ordered Cd0.4Hg0.4Zn0.2Se0.6S0.4 (No. 8)
functional: PBEsol
cell volume per atom: 25.8 Å³ per atom

barium gold gallium silicide BaAu2GaSi (No. 129), Vac(Si)^{×} center, simulation box of 30 atoms
functional: r²SCAN
average outward movement of the atoms coordinating the defect site: 0.395 Å
largest displacement of a host atom: 0.460 Å

Y-Pd-Zn compound Y3PdZn2 (No. 123), Vac(Pd)^{×} center, 24-atom supercell, referenced to the pure elements
functional: SevenNet-0 (machine-learned potential)
ΔEf: 1.99 eV

Ti2PdNi2 (P4/mbm), (100) surface, 10.1 Å film
functional: PBEsol
surface formation energy: 2.44 J/m^2

ordered Ba0.0625Sr0.9375 (No. 123), Vac(Sr)^{×} center (site 3 of 7), simulation box of 32 atoms
functional: HSE06
density of states N(E) averaged over approximately EF ± 0.4 eV: 1.085 states/eV per atom

Ti-Pt-Cu compound TiPtCu4 (No. 216), Sc(Ti) center, on 1 of 4 sublattice sites
functional: r2SCAN-L
density of states N(E) averaged over approximately EF ± 0.4 eV: 0.505 states/eV per atom

Co-Os-Ga compound CoOs3Ga (No. 8)
functional: PBEsol
ρ_calc: 17.55 g/cm³
average nearest-neighbor distance: 2.565 Å
lattice parameter along the a axis: 8.357 Å
unit-cell parameter b: 3.734 Å
c-axis lattice parameter: 5.839 Å
interaxial angle β in the conventional cell: 133.4 degrees

ordered Sr0.5Ca0.5I2 (No. 10), freestanding sheet, 1L
functional: vdW-DF3-opt2
E_vac − E_VBM: 6.96 eV

MnSbSe2Br (010) surface (No. 62), t_film = 7.9 Å
functional: HISS
remark: not the ground state
net magnetization: 1.00 μ_B/atom

MoW2VSe5Te3 (No. 6)
functional: PET-MAD-S 1.6 (machine-learned potential)
remark: doubtful: it includes the strain energy of another functional's geometry
formation enthalpy: -0.51 eV/atom

Mg-Zn-In compound Mg3Zn2In (No. 123), (110) face, t_film = 9.2 Å
functional: HISS
theoretical band-gap energy: 0.00 eV

Ir-Cu compound Ir4Cu (No. 87), Ag(Ir) center, x_Ag = 6.25%
functional: HSE06
remark: doubtful: the k-mesh, or the interpolation on it, may be too coarse
density of states N(E) averaged over approximately EF ± 0.4 eV: 0.584 states/eV per atom

Co2Pt2Ni3 (C2/m), (100) surface, 4.0 Å film
functional: PBEsol+SOC
net magnetization: 1.00 μ_B/atom

Mg3IrAu2 (P4/mmm), (110) surface, 8.8 Å film
functional: optB86b-vdW
work function Φ: 4.35 eV

palladium gallium germanide Pd8Ga2Ge (No. 71), (010) face, t_film = 10.5 Å
functional: HSE06
remark: doubtful: it includes the strain energy of another functional's geometry
surface formation energy: 1.28 J/m^2

TlNbOF4 (C2), (100) surface, 13.9 Å film
functional: HISS
theoretical direct gap Eg,dir: 5.553 eV